Calculated properties

Formula	Symmetry	System	Functional	Remark	Result
W7Ta	Pm-3, cubic	Mn substituting for W (MnW) (14-fold site), dopant: Mn, 3.57%	r²SCAN	-	lattice parameter a 5.066 Å; mean distance between the dopant and its 14 nearest neighbours 2.925 Å; atomic volume change ΔΩ/Ω_0 -0.854 %
wolframite-type NiMoO4	P2/c	Se substituting for Ni, 1 in 4	r²SCAN	not the ground state	lattice parameter a 4.573 Å; b-axis length 5.754 Å; unit-cell parameter c 4.977 Å; mean distance between the dopant and its 6 nearest neighbours 2.123 Å; atomic volume change ΔΩ/Ω_0 4.060 %
Ti2Zr3N5	C2/m, monoclinic	W substituting for Zr (WZr) (site 1 of 2), substituted fraction x = 1/15	r²SCAN	-	lattice parameter a 5.452 Å; b-axis length 15.71 Å; unit-cell parameter c 3.138 Å; mean distance between the dopant and its 6 nearest neighbours 2.228 Å; atomic volume change ΔΩ/Ω_0 -0.801 %
chalcopyrite cadmium silicon arsenide	I-42d, tetragonal	Ca substituting for Cd (CaCd), substituted fraction x = 1/8	r²SCAN	-	lattice parameter a 5.996 Å; unit-cell parameter c 10.81 Å; mean distance between the dopant and its 4 nearest neighbours 2.776 Å; atomic volume change ΔΩ/Ω_0 1.442 %